Simulation summary

compound; space group; method; isotropic shear modulus μ (Hill approximation) [GPa]; VRH-averaged elastic modulus E [GPa]; elastic tensor component C11 [GPa]; elastic tensor component C12 [GPa]; elastic tensor component C13 [GPa]; elastic tensor component C33 [GPa]
TaNb5N6; R32; MACE-MPA-0 (machine-learned potential); 176.0; 461.4; 658.9; 277.2; 248.0; 796.3